First-principles data

tetragonal CoNiPd₄ (P4/nmm, No. 129) | OFR2 | net magnetic moment: 0.70 μB per atom
CrFeIrPt (Pmm2), 1 + 1 superlattice | WC (remark: not the ground state) | net magnetic moment: 1.34 μB per atom
trigonal NbTe₄V (P3̄m1, No. 164), 4 + 4 superlattice | rev-vdW-DF2 | net magnetic moment: 0.14 μB per atom
TiAg (Pmma) | PBEsol+SOC (remark: doubtful: the result may owe much to the strain of another method's geometry) | net magnetic moment: 0.54 μB per atom
monoclinic Gd₂KRbS₂Se₂ (P2/m, No. 10), 1 + 1 superlattice | PBEsol | net magnetic moment: 1.75 μB per atom
monoclinic CaIr₂O₆Sr (C2/m, No. 12), 2 + 2 superlattice | OFR2 | net magnetic moment: 0.12 μB per atom
Mn4Co2SnSi (P-4m2), 2 + 2 superlattice | r2SCAN (remark: doubtful) | net magnetic moment: 0.92 μB per atom
rhombohedral CoNi₂Pd (R3̄m, No. 166) | vdW-DF-cx | net magnetic moment: 0.80 μB per atom